Calculations on Al5BNP3As2 (Pm) with LDA yield a calculated band gap of 0.00 eV.
With HSE06, we obtain for AgLi3H4Se4 (P2) a calculated band gap of 3.27 eV.
With LDA, we obtain for TaMg2Se3 (P-3m1) a calculated band gap of 0.00 eV.
Calculations on In4NAs2Sb (R3m) (-3% axial strain along [0001] at fixed cross-section) with HSE06 yield a calculated band gap of 0.00 eV.
Calculations on Ga5InP2As4 (Pm) with HSE06 yield a calculated band gap of 1.30 eV.
Calculations on GaHg2RbTe4 (I222) (fixed RbHg2InTe4 cell) with r2SCAN yield a calculated band gap of 1.45 eV.
With HSE06, we obtain for ZnAu5Ag4 (P2/m) a calculated band gap of 0.00 eV.
With HSE06, we obtain for LiRuBi2O6 (R3) (remark: not the ground state) a calculated band gap of 1.34 eV.
With HSE06, we obtain for L10 IrNb (under uniaxial strain of +2% in the [001] direction) a calculated band gap of 0.00 eV. Experimentally, unstrained IrNb (phase not stated) has a band gap of 0 eV (a metal, no gap).
Calculations on Cu4Al2InBS8 (C2) (+1% biaxial strain in the (001) plane, other dimensions held) with DD-r²SCANH yield a calculated band gap of 2.66 eV.
Calculations on TeSeO4 (P-1) with B1WC yield a calculated band gap of 3.80 eV.
With MS0, we obtain for KGeBiI6 (P312) a calculated band gap of 2.56 eV.